Relaxed structures from a DFT study of a regular Hf-O bond near the interface of amorphous HfO2 on monolayer MoS2

They can include metastable forms and reference structures, such as a clean host or a free molecule. Learned potentials proposed many of the starting structures, and made any amorphous part.

A reaction's end (FH9Hf46Mo16O96S32), relaxed in HSE06+D3(BJ):
200
Lattice="12.6898 0 0 0 10.9897 0 0 0 19.6023" pbc="T T T"
S 1.181 7.066 1.449
S 2.78 9.843 1.448
S 12.291 9.847 1.446
S 1.169 1.59 1.491
S 4.355 1.601 1.484
S 7.519 1.59 1.495
S 10.704 1.597 1.525
S 2.757 4.322 1.506
S 5.938 4.318 1.502
S 9.117 4.31 1.522
S 12.278 4.305 1.491
S 4.342 7.083 1.491
S 7.518 7.072 1.48
S 10.689 7.057 1.463
S 5.936 9.849 1.5
S 9.107 9.855 1.483
Mo 2.764 0.681 3.004
Mo 5.932 0.677 3.035
Mo 9.1 0.672 3.03
Mo 12.292 0.656 3.035
Mo 1.176 3.411 3.043
Mo 4.349 3.418 3.036
Mo 7.519 3.415 3.042
Mo 2.759 6.165 3.016
Mo 5.932 6.164 3.021
Mo 9.103 6.162 3.021
Mo 12.285 6.157 2.994
Mo 1.188 8.907 2.971
Mo 4.349 8.919 3.012
Mo 7.517 8.907 3.007
Mo 10.715 8.904 2.979
Mo 10.702 3.419 3.064
S 1.168 7.082 4.522
S 10.7 7.084 4.526
S 2.757 9.846 4.51
S 9.124 9.791 4.506
S 12.311 9.785 4.512
S 1.186 1.569 4.568
S 4.337 1.583 4.568
S 7.512 1.583 4.578
S 10.68 1.558 4.576
S 2.767 4.345 4.572
S 5.93 4.345 4.57
S 9.102 4.345 4.585
S 12.294 4.357 4.573
S 4.344 7.087 4.553
S 7.517 7.088 4.552
S 5.934 9.821 4.564
F 2.455 8.289 6.724
H 8.922 10.084 6.68
H 11.239 7.414 6.96
H 8.911 3.409 7.117
H 2.068 9.96 7.08
O 11.935 2.48 7.205
O 11.62 10.576 7.168
O 8.953 10.779 7.342
O 2.569 2.514 7.443
H 6.264 5.478 7.389
O 12.098 7.535 7.372
Hf 10.541 1.164 7.481
O 6.866 6.227 7.508
O 1.522 4.86 7.67
O 8.878 2.778 7.849
O 5.397 3.78 7.824
O 3.885 6.274 7.814
O 1.644 10.506 7.761
O 4.095 9.867 8.128
O 5.223 1.088 8.265
Hf 0.766 2.992 8.294
Hf 3.572 4.383 8.332
Hf 12.551 9.36 8.349
O 11.153 4.944 8.396
Hf 3.333 7.99 8.499
O 7.534 8.922 8.543
Hf 3.154 0.905 8.572
Hf 0.155 5.95 8.632
Hf 6.69 2.576 8.68
Hf 5.919 10.161 8.873
O 1.293 7.74 9.007
O 7.487 0.599 9.309
Hf 7.242 6.937 9.259
O 10.404 0.725 9.398
O 1.038 1.388 9.406
O 9.201 6.426 9.426
O 10.731 8.859 9.394
Hf 9.062 10.023 9.417
O 5.332 7.953 9.522
O 7.577 4.392 9.589
Hf 9.702 4.412 9.655
O 3.294 2.879 9.805
O 0.636 4.278 9.912
O 0.389 9.859 10.244
O 3.671 5.347 10.267
O 3.096 0.198 10.45
O 6.042 2.51 10.545
O 12.369 6.603 10.547
O 11.175 3.164 10.615
O 3.088 8.219 10.702
O 5.719 10.54 10.79
O 8.514 8.492 10.875
O 8.598 2.608 11.029
Hf 10.302 7.355 10.957
O 6.497 6.137 11.091
Hf 1.145 0.566 11.209
Hf 4.6 6.877 11.244
Hf 0.95 8.163 11.178
Hf 10.33 1.535 11.325
O 8.908 10.881 11.333
Hf 7.128 0.993 11.434
O 10.361 5.353 11.365
Hf 3.107 3.823 11.585
Hf 6.925 4.102 11.593
Hf 12.303 4.649 11.701
Hf 4.004 10.105 11.892
O 1.581 5.153 12.104
O 11.678 8.325 12.146
O 12.037 0.723 12.223
O 1.826 2.219 12.201
O 5.013 4.108 12.401
O 1.941 10.048 12.402
O 5.209 8.506 12.461
Hf 8.309 9.233 12.784
O 9.347 7.339 13.002
O 1.553 7.746 13.013
O 4.494 0.505 13.125
O 6.927 2.328 13.069
O 8.276 4.605 13.066
O 3.814 6.425 13.116
O 7.109 10.77 13.147
O 9.834 1.633 13.309
O 12.323 3.503 13.413
O 12.213 6.08 13.641
O 9.969 9.782 13.579
O 2.914 3.878 13.788
Hf 1.873 5.971 13.996
Hf 11.11 7.887 14.069
Hf 11.21 0.301 14.152
Hf 1.365 2.524 14.193
O 6.095 5.889 14.217
Hf 8.589 2.938 14.325
Hf 5.058 7.647 14.301
Hf 5.934 0.812 14.447
Hf 8.121 6.225 14.421
O 7.232 8.246 14.383
Hf 1.623 9.339 14.381
Hf 4.743 4.378 14.52
O 12.291 9.533 14.556
O 1.739 0.431 14.661
O 3.594 9.017 14.8
O 4.869 2.407 15.207
Hf 11.623 4.705 15.179
O 10.058 6.108 15.16
O 1 4.473 15.334
O 12.494 1.665 15.374
O 1.377 7.449 15.366
O 10.238 3.199 15.486
O 7.854 4.47 15.532
O 3.518 5.783 15.479
O 7.573 1.697 15.562
O 5.75 10.244 15.677
O 10.232 0.468 15.837
O 10.036 8.629 15.898
O 2.304 2.478 16.141
O 5.282 7.749 16.329
O 12.058 6.428 16.454
O 7.901 6.887 16.496
O 5.345 4.444 16.638
Hf 7.094 8.833 16.569
O 1.696 9.576 16.633
Hf 1.32 0.615 16.716
Hf 3.932 9.413 16.824
Hf 11.277 2.001 17.058
Hf 4.277 2.328 17.144
Hf 10.261 7.04 17.132
O 11.895 3.985 17.167
O 8.128 10.424 17.185
O 3.382 0.424 17.316
Hf 1.275 3.883 17.308
Hf 0.891 7.627 17.256
O 12.122 0.036 17.43
Hf 7.258 5.011 17.351
Hf 10.319 10.104 17.371
Hf 7.795 1.462 17.529
Hf 3.852 5.892 17.461
O 3.112 7.821 17.791
O 1.699 5.819 17.862
O 11.719 8.37 17.944
O 5.855 1.469 17.966
O 0.593 2.113 18.023
O 7.866 3.358 18.137
O 3.304 3.893 18.056
O 5.685 9.339 18.134
O 9.789 1.185 18.209
O 9.23 5.58 18.222
O 9.112 8.443 18.309
O 5.715 6.058 18.518
H 5.87 10.198 18.53
H 9.603 4.79 18.618
H 5.871 6.872 19.004
H 9.028 8.27 19.247
